Simulation summary

Q: What does HSE06 on r2SCAN+rVV10 geometries give for antipolar orthorhombic (Pbca) Hf0.5Zr0.5O2 with Al on 3.12% of the cation sites, Sc on 3.12% of the cation sites and compensating vacancies on 1.56% of the O sites (stress-free, one quasi-random Hf15Zr15AlScO63 cell) (remark: not checked against measurements)?
A: The highest filled level relative to the polar Pca21 phase's (aligned at the anions) is -0.12 eV and the lowest empty level relative to the polar Pca21 phase's (aligned at the anions) is -0.05 eV.